Computed values

With r2SCAN meta-GGA, we obtain for potassium tetrachloroiodate (KICl₄) (P4/mcc) an energy of formation of -0.9 eV per atom. In experiments on KICl4 (monoclinic, H0_10, P21/c), the formation enthalpy is -570 kJ/mol (298 K).
With r²SCAN+rVV10, we obtain for ZnBrCl (I2₁2₁2₁) an energy of formation of -1.2 eV per atom.